Simulation summary

Q: What does DFT-r2SCAN give for Cr4PuSe8 (#166)?
A: The states at the Fermi level per eV per atom of its element (Cr 3d) is 0.23, the states at the Fermi level per eV per atom of its element (Pu 6d) is 0.034, the states at the Fermi level per eV per atom of its element (Pu 5f) is 4.41 and the states at the Fermi level per eV per atom of its element (Se 4p) is 0.38.